DFT results

At the PBEsol level, La6PS5 [C2/m, monoclinic] shows a N(E) within ~0.4 eV of EF of 0.497 states/eV per atom, a GH of 45.01 GPa, an E_Hill of 115.3 GPa, a Poisson's ratio (Voigt–Reuss–Hill average) of 0.280, a vL (polycrystal) of 5.084 km/s and a transverse elastic wave velocity in the polycrystal of 2.808 km/s.
According to HSE06, RuSb [Pnma, orthorhombic] has a N(E) within ~0.4 eV of EF of 0.656 states/eV per atom.